{"formula": "Pt4Pb intermetallic", "sg": "P4/m", "xc": "GGA-PBEsol", "incompressibility [GPa]": 215}
{"formula": "Ca2YRe2Co2Si4", "sg": "I-4m2", "xc": "r²SCAN", "incompressibility [GPa]": 75}
{"formula": "ScNbMnAl3 intermetallic", "sg": "P6_3mc", "xc": "r²SCAN", "incompressibility [GPa]": 114}
{"formula": "Th7Sc3Pt7Au3Pb7Sn3", "sg": "R3m", "xc": "r²SCAN+rVV10", "incompressibility [GPa]": 108}
{"formula": "InAlP2", "sg": "Pmc21", "xc": "r²SCAN", "incompressibility [GPa]": 79}
{"formula": "iron nickel boride FeNiB2", "sg": "Pmmn", "xc": "r²SCAN", "incompressibility [GPa]": 271}
{"formula": "Mo6Se7", "sg": "R3", "xc": "r²SCAN", "incompressibility [GPa]": 27}
{"formula": "SiSe2", "sg": "Fdd2", "xc": "r²SCAN+D4", "incompressibility [GPa]": 22}